First-principles data

With DFT (PBEsol), we obtain for a neutral O vacancy in CaCu3Ti4O12 (space group Im-3) a total magnetic moment change ΔM upon vacancy formation of 0.66 μB.

Calculations on a neutral Mn vacancy in Ru2MnGe (space group Fm-3m) with DFT (r2SCAN) yield a total magnetic moment change ΔM upon vacancy formation of 3.43 μB.

With DFT (r2SCAN), we obtain for a neutral Sr vacancy in SrAg3Sb2 (space group C2/m) a total magnetic moment change ΔM upon vacancy formation of 0.00 μB.

Calculations on the neutral iron vacancy in KLi3FeC6O12 (space group R-3c) with r2SCAN+U yield a total magnetic moment change ΔM upon vacancy formation of -2 μB.

Calculations on the neutral silicon vacancy in Zr3SiC2 (space group P63/mmc) with DFT (r2SCAN) yield a total magnetic moment change ΔM upon vacancy formation of 0.00 μB.

Calculations on a neutral O vacancy in Li4Cu3Mn3Sn2O16 (space group Cm) with DFT (r2SCAN) yield a total magnetic moment change ΔM upon vacancy formation of 1.68 μB.

With DFT (r2SCAN), we obtain for the neutral platinum vacancy in Pt3Zr7 (space group P63mc) a total magnetic moment change ΔM upon vacancy formation of 0.00 μB.

Calculations on the neutral zinc vacancy in ordered ZnSe0.8S0.2 (space group I-4) with r2SCAN+rVV10 yield a total magnetic moment change ΔM upon vacancy formation of 0.86 μB.

With DFT (r2SCAN), we obtain for the neutral nitrogen vacancy in NbTi7N8 (space group Fm-3m) a total magnetic moment change ΔM upon vacancy formation of 0.00 μB.

Calculations on the neutral sulfur vacancy in wurtz-kesterite ZnAg2SiS4 with DFT (r2SCAN) yield a total magnetic moment change ΔM upon vacancy formation of 0.00 μB.

With DFT (r2SCAN), we obtain for the neutral oxygen vacancy in V2LiO4 spinel a total magnetic moment change ΔM upon vacancy formation of 2.01 μB.

Calculations on the neutral tantalum vacancy in BeRu2Ta (space group Fm-3m) with DFT (r2SCAN) yield a total magnetic moment change ΔM upon vacancy formation of 0.00 μB.

With r2SCAN+rVV10, we obtain for the neutral selenium vacancy in CdMg2Se3 (space group C2/m) a total magnetic moment change ΔM upon vacancy formation of 0.00 μB.

With r2SCAN+rVV10, we obtain for a neutral W vacancy in KTaWO6 (space group Ima2) a total magnetic moment change ΔM upon vacancy formation of 0.00 μB.

With DFT (r2SCAN), we obtain for the neutral oxygen vacancy in tetragonal zinc orthotitanate a total magnetic moment change ΔM upon vacancy formation of 0.00 μB.

Calculations on the neutral gallium vacancy in spinel cadmium gallate with DFT (r2SCAN) yield a total magnetic moment change ΔM upon vacancy formation of 1 μB.

Calculations on the neutral chlorine vacancy in AuCs4Cl (space group P2/m) with r2SCAN+rVV10 yield a total magnetic moment change ΔM upon vacancy formation of 0.00 μB.

With r2SCAN+rVV10, we obtain for the neutral silver vacancy in Ag2GeSeS2 (space group Imm2) a total magnetic moment change ΔM upon vacancy formation of 0.00 μB.

Calculations on the neutral sulfur vacancy in TlI-type tin monosulfide with r2SCAN+rVV10 yield a total magnetic moment change ΔM upon vacancy formation of 0.00 μB.

Calculations on the neutral chromium vacancy in Rh17Cr12 (space group I-43m) with DFT (r2SCAN) yield a total magnetic moment change ΔM upon vacancy formation of 1.56 μB.

With r2SCAN+rVV10, we obtain for the neutral indium vacancy in In2CaP2 (space group P63/mmc) a total magnetic moment change ΔM upon vacancy formation of 0.00 μB.

With r2SCAN+U, we obtain for the neutral oxygen vacancy in Li6Ni9P8O32 (space group P-1) a total magnetic moment change ΔM upon vacancy formation of 0.00 μB.

Calculations on a neutral Cu vacancy in CuHgInTe3 (space group Cm) with DFT (r2SCAN) yield a total magnetic moment change ΔM upon vacancy formation of 0.00 μB.

With hybrid DFT (HSE06), we obtain for the neutral oxygen vacancy in Ti3Ca2O8 (space group C2/m) a total magnetic moment change ΔM upon vacancy formation of 0.00 μB.

With DFT (r2SCAN), we obtain for the neutral nitrogen vacancy in TiMgN2 (space group R32) a total magnetic moment change ΔM upon vacancy formation of 0.00 μB.

Calculations on a neutral Zn vacancy in MgZnSeS (space group P3m1) with DFT (r2SCAN) yield a total magnetic moment change ΔM upon vacancy formation of 1.94 μB.

Calculations on the neutral gadolinium vacancy in CaFe2O4-type Gd2BaO4 with DFT (r2SCAN) yield a total magnetic moment change ΔM upon vacancy formation of 6 μB.

Calculations on the neutral manganese vacancy in RbKMn2Ga4(PO4)6·4H2O (space group C2) with r2SCAN+U yield a total magnetic moment change ΔM upon vacancy formation of -7 μB.

With hybrid DFT (HSE06), we obtain for the neutral oxygen vacancy in TiLu2O5 (space group Cmcm) a total magnetic moment change ΔM upon vacancy formation of 2 μB.

With DFT (r2SCAN), we obtain for the neutral nitrogen vacancy in MoTaN2 (space group Pmmn) a total magnetic moment change ΔM upon vacancy formation of 0.00 μB.

Calculations on the neutral tellurium vacancy in InZnAgTe3 (space group Cm) with r2SCAN+rVV10 yield a total magnetic moment change ΔM upon vacancy formation of 0.00 μB.

Calculations on the neutral oxygen vacancy in α-sodium iridate with DFT (r2SCAN) yield a total magnetic moment change ΔM upon vacancy formation of 0.04 μB.